Task: estimate the r²SCAN result for CuNa6O6Pd2 [Immm].
Answer: E_hull (compound itself excluded from the hull) -1 meV per atom

Task: estimate the r2SCAN+U+rVV10 result for MnTaBr6 [Pnnm].
Answer: theoretical density 5.07 g/cm³

Task: estimate the r2SCAN+U result for Li4Ni3F12 [P-1].
Answer: volume per atom 9.7 Å^3/atom

Q: What does r2SCAN+rVV10 give for GeH2MgO4 [Pm]?
A: The shear modulus is 106 GPa and the Young modulus is 257 GPa.

Task: estimate the PBEsol+DMFT at 600 K, paramagnetic result for La2CuO4 [Cmce] (double counting: following, kelvin: 600).
Answer: largest screened local moment along one axis from paramagnetic DMFT 0.8 Bohr magnetons and max. local √⟨m_z²⟩ (DMFT) 0.92 Bohr magnetons

Q: What does r²SCAN give for Ir4Mn2P [I4/mmm]?
A: The theoretical density is 15.41 g/cm³, the E_hull (compound itself excluded from the hull) is 86 meV per atom, the cohesive energy is 5.86 eV/atom and the DOS at the Fermi level is 0.54 per eV per atom.

Task: estimate the r2SCANh result for Be2O3Zn [Cc].
Answer: calculated minimum direct band gap 5.33 eV and theoretical density 4.44 g/cm³

Task: estimate the PBE result for Re3B [Pnma].
Answer: theoretical density 18.76 g/cm³, E_hull (compound itself excluded from the hull) 18 meV per atom, cohesive energy 7.63 eV/atom and DOS at the Fermi level 0.61 per eV per atom
Experiment gives Re3B (Cmcm) a density of 19.355 g/cm³ (X-ray).

Task: estimate the r2SCAN+rVV10 result for Ge2LaNi2 [I4/mmm].
Answer: net magnetization 0.00 μ_B/atom

Task: estimate the r²SCAN result for NaPt7Zn4 [I4/mmm].
Answer: bulk modulus B_0 183 GPa

Q: What does r²SCAN give for CoGeHNb [P4/nmm]?
A: The volume per atom is 11.1 Å^3/atom.

Task: estimate the r2SCAN+rVV10 result for Ba2P [Fd-3m].
Answer: theoretical density 3.46 g/cm³, E_hull (compound itself excluded from the hull) 41 meV per atom, cohesive energy 3.68 eV/atom and DOS at the Fermi level 0.41 per eV per atom